Simulation summary

We ran HSE06 on HSE06+D3(BJ) geometries on an S atom (bonded to 3 W at 2.36 to 2.37 Å; 3.2 Å from the defect's centre; 1.4 Å into the monolayer WS2 from the other interface) at an S vacancy (charge 0; 1.5 Å into the monolayer WS2 from the interface) in a stack of amorphous HfO2 on monolayer WS2 (remark: one small model of the interface) and found that its q_IAO(S) in the ground state is -0.14 e.